La$_2$NiPd$_3$As$_4$ in C222, orthorhombic was studied in MS-PBEl (remark: doubtful: it includes the strain energy of another functional's geometry), where its energy of mixing from LaNi2As2 and LaPd2As2 in the I4/mmm structure equals 13.03 meV/atom.